{"formula": "InAl3P4", "sg": "P-4m2", "case": "Pb substituting for In, 1 in 4", "xc": "r²SCAN", "energy of substitution [eV]": 1.9}
{"formula": "Ca2Cu3ZnGa4", "sg": "P-4m2", "case": "neutral Ca-on-Ga antisite (site 2 of 3), 30-atom cell", "xc": "r2SCAN-L", "average DOS within approximately ±0.4 eV of the Fermi level [states/eV per atom]": 0.420}